Simulation summary

[GLLB-SC] KCaCO3F in P-6m2: theoretical smallest direct gap = 8.693 eV
[GW (G0W0 from PBEsol)] CsCu3O2 in P-3m1: theoretical smallest direct gap = 2.464 eV
[r2SCAN] NaAgCl2 in P3m1: theoretical smallest direct gap = 2.549 eV
[HSE06@PBE] orthorhombic ZnGeN2, (001)-plane biaxial strain: -3%: theoretical smallest direct gap = 3.241 eV; vs experimental value: unstrained ZnGeN2 (Pna21): band gap 3.3 eV (approximate value)
[rev-vdW-DF2] NiPS3 in C2/m: theoretical smallest direct gap = 0.621 eV; vs experimental value: band gap 1.6 eV (monoclinic, approximate)
[HSE06@PBE] HfWO5 in Pmn2_1, uniaxial strain ε = -1.5% along [001]: theoretical smallest direct gap = 2.502 eV
[LDA] PbGeO2 in P4/nmm: theoretical smallest direct gap = 1.442 eV
[LDA] Mg4As2Se in P-6m2: theoretical smallest direct gap = 0.575 eV
[HSEsol] SnSi2 in C2/m: theoretical smallest direct gap = 1.135 eV
[HSEsol] WMoSe2Te2, sheet: theoretical smallest direct gap = 1.685 eV
[HSE06@PBE] SiSe2 in C2: theoretical smallest direct gap = 2.520 eV
[PBEsol] NaH2AlCO5 in Imma, ε = +2% along [001], all other strain components zero: theoretical smallest direct gap = 5.151 eV